Simulation summary

[GW (G0W0@r²SCAN)] CsScSe2 (R-3m): calculated band gap = 2.85 eV
[r²SCAN+U] MoNa2F6 (#12): calculated band gap = 1.90 eV